Calculated properties

Calculations on a surface Ir atom (bonded to O and 9 Ir, and to Cr of the adsorbate; 1.2 Å below the adsorbate-free surface's top heavy atom; one of 2 alike) beside reacted Cr(CO)6 (split into C4CrO4 (on Ir), CO2 (with O from the slab, with no bond to the surface) and CO (on Ir)) on Ir(111)-(2×2)-O (θ = 1/4, fcc sites) (at a coverage of 0.98/nm²) with r2SCAN ΔSCF on r2SCAN+rVV10 geometries (remark: its lab check passed, but had no case like this; other products may be lower) yield a core-level Ir 4f7/2 binding energy (from the Fermi level, calibrated to one measured line) of 60.56 eV, a core-level Ir 4f7/2 binding-energy shift (relative to the substrate's own line) of -0.24 eV, an initial-state part of the Ir 4f7/2 shift (relative to the substrate's own line) of -0.26 eV and a final-state (screening) part of the Ir 4f7/2 shift (relative to the substrate's own line) of 0.02 eV.